First-principles data

PBEsol predicts that LaBaAsSe (R3m, #160) has an average volume per atom of 31.7 A^3/atom. SevenNet-0 (machine-learned potential) predicts that ZnCa2NAs (P2_1/m, #11) has an average volume per atom of 19.9 A^3/atom.